Simulation summary

Calculations on In substituting for Si in Cu2ZnSiSe4 (Pmn21) (1 in 4) with HSE06 hybrid DFT yield a theoretical largest E_g near the Fermi energy of 1.543 eV and a theoretical gap between the highest occupied and lowest unoccupied levels of 0.000 eV. As measured, undoped Cu2ZnSiSe4 (wurtz-stannite, Pmn21) has a band gap of 2.15 eV (indirect, E perpendicular to c, extrapolated to 0 K).